crystal & system & theory & lattice parameter a [angstrom] & b [angstrom] & average nearest-neighbor distance ⟨d$_{NN}$⟩ [angstrom] & height difference Δz between the highest and lowest atoms [angstrom] \\
\hline
BiAuTe & (001) slab, around 10 Å in thickness, indices relative to the ordered structure's axes & GGA-PBEsol & 6.879 & 6.879 & 2.801 & 8.886 \\